Calculated properties

Task: estimate the r²SCAN+rVV10 result for TiTl2S2 [P-3m1].
Answer: density 7.69 g/cm³, energy above competing phases 53 meV/atom, cohesive energy 4.09 eV/atom and states at Fermi level 0.67 per eV per atom

Task: estimate the r2SCAN result for PbAg2Br4 [P4/mmm].
Answer: density 5.94 g/cm³ and energy above competing phases 84 meV/atom

Task: estimate the r2SCAN result for LiPbF3 [R3m].
Answer: density 7.37 g/cm³, energy above competing phases 13 meV/atom and cohesive energy 4.18 eV/atom

Task: estimate the r²SCAN+rVV10 result for Rb2Ga12Se13 [P1].
Answer: density 4.19 g/cm³, energy above competing phases 32 meV/atom and cohesive energy 3.47 eV/atom

Q: What does r²SCAN+rVV10 give for HgMgPO4 [C2/c]?
A: The density is 5.76 g/cm³, the energy above competing phases is 26 meV/atom and the cohesive energy is 4.77 eV/atom.

Q: What does PBEsol give for VP4 (vanadium tetraphosphide) [C2/c]?
A: The density is 3.79 g/cm³ and the states at Fermi level is 0.43 per eV per atom.

Task: estimate the r2SCAN result for Na2GeSe2 [P21/m].
Answer: density 3.35 g/cm³, energy above competing phases 48 meV/atom and cohesive energy 3.13 eV/atom

Q: What does r2SCAN give for RhCdH3 [Pm-3m]?
A: The density is 8.19 g/cm³, the cohesive energy is 2.71 eV/atom and the states at Fermi level is 0.125 per eV per atom.

Q: What does r2SCAN give for Pd2ThGe2 [I4/mmm]?
A: The density is 10.35 g/cm³, the energy above competing phases is -49 meV/atom, the cohesive energy is 5.22 eV/atom and the states at Fermi level is 0.42 per eV per atom.

Task: estimate the r²SCAN+rVV10 result for Sc2O3 (scandium oxide) [R-3c].
Answer: density 3.95 g/cm³, energy above competing phases 35 meV/atom and cohesive energy 7.27 eV/atom
As measured, Sc2O3 (Ia-3) has a cohesive energy of 7.07 eV per atom (heats of formation). As measured, Sc2O3 (cubic, Ia-3) has a density of 3.864 g/cm³ (298 K).

Q: What does r2SCAN give for Li2VWO6 [P1]?
A: The density is 5.79 g/cm³, the energy above competing phases is 29 meV/atom and the cohesive energy is 5.74 eV/atom.

Task: estimate the r2SCAN result for Ir3LaB2 [P6/mmm].
Answer: density 14.69 g/cm³, energy above competing phases 41 meV/atom, cohesive energy 6.99 eV/atom and states at Fermi level 0.32 per eV per atom

Q: What does r2SCAN give for CaNaBO3 [P-62m]?
A: The density is 2.69 g/cm³, the energy above competing phases is 22 meV/atom and the cohesive energy is 5.73 eV/atom.

Q: What does r²SCAN+rVV10 give for AgGaSe2 [P-4m2]?
A: The density is 5.70 g/cm³, the energy above competing phases is 35 meV/atom and the cohesive energy is 3.38 eV/atom.
Experimentally, AgGaSe2 (I-42d) has a density of 5.76 g/cm³ and a cohesive energy of 3.651 eV per atom (mass spectrometry).

Task: estimate the r2SCAN result for Al3ThC [Cmcm].
Answer: density 6.14 g/cm³, energy above competing phases 166 meV/atom, cohesive energy 5.10 eV/atom and states at Fermi level 0.42 per eV per atom

Task: estimate the r2SCAN result for TcSc2Si [Fm-3m].
Answer: density 5.30 g/cm³, energy above competing phases 152 meV/atom, cohesive energy 5.24 eV/atom and states at Fermi level 0.48 per eV per atom

Task: estimate the r2SCAN result for Y2C2I [C2/c].
Answer: density 5.25 g/cm³, energy above competing phases 8 meV/atom, cohesive energy 5.77 eV/atom and states at Fermi level 0.24 per eV per atom

Q: What does r2SCAN give for RhTeBr [P42/mmc]?
A: The density is 6.41 g/cm³, the energy above competing phases is 59 meV/atom, the cohesive energy is 3.51 eV/atom and the states at Fermi level is 0.15 per eV per atom.

Q: What does HSE06 give for AlCuSbCl [Pmm2]?
A: The density is 3.98 g/cm³.

Task: estimate the vdW-DF3-opt2 result for CdHSI [Pmn21].
Answer: density 4.82 g/cm³ and energy above competing phases 11 meV/atom

Q: What does r²SCAN+rVV10 give for ilmenite-type magnesium metagermanate [R-3]?
A: The density is 5.00 g/cm³, the energy above competing phases is 0 meV/atom and the cohesive energy is 5.29 eV/atom.
Experimentally, it has a density of 4.97 g/cm³ (ilmenite).

Q: What does r²SCAN+rVV10 give for Ag2ICl [P3m1]?
A: The density is 5.20 g/cm³, the energy above competing phases is 71 meV/atom and the cohesive energy is 2.68 eV/atom.

Q: What does r2SCAN give for Li4AlB6 [P-6m2]?
A: The density is 1.65 g/cm³, the cohesive energy is 4.47 eV/atom and the states at Fermi level is 0.16 per eV per atom.

Q: What does r2SCAN give for ZrNd3Sb5 [P63/mcm]?
A: The density is 7.53 g/cm³, the energy above competing phases is 56 meV/atom and the states at Fermi level is 0.39 per eV per atom.